With r2SCAN+D3(BJ), we obtain for a neutral O vacancy in Fr4IrO4 [C2/m] (36-atom cell, from the pure elements) (remark: not the ground state) a defect formation energy of 3.93 eV.
Calculations on the (100) surface of AgCu [P4/nmm] (4.3 Å film) with vdW-DF-C09 yield a theoretical bandgap energy of 0.00 eV.